Simulation summary

| Compound | Space group | Case | Method | Remark | Result |
|---|---|---|---|---|---|
| Cu15TaNb4S20(01-15) | No. 160 | alternative termination | DFT-r2SCAN | may be polar | surface energy 0.66 J/m2 |
| RbFeO3 | No. 62 | - | DFT-r2SCAN | - | shear modulus 15 GPa; Young's modulus 38 GPa |
| CaMg9Si10As20 | No. 82 | - | DFT-r2SCAN | - | magnetic moment 0.00 μB/atom |
| Bi2In3O4F7 | No. 13 | - | r2SCAN+rVV10 | - | formation energy -2.34 eV/atom |
| SrZn3Te4 | No. 121 | - | DFT-r2SCAN | - | density 4.93 g/cm³; energy above competing phases 174 meV/atom; cohesive energy 2.67 eV/atom |
| Sc18Sn4N17 | No. 166 | - | r2SCAN+rVV10 | - | energy above competing phases 29 meV/atom; cohesive energy 6.37 eV/atom; states at Fermi level 0.17 per eV per atom |
| Ca3CdZnAs2S2 | No. 166 | - | r2SCAN+rVV10 | - | volume 22.6 Å³/atom |
| K2CuNiO4 | No. 31 | - | r2SCAN+U | - | density 3.18 g/cm³; energy above competing phases 13 meV/atom |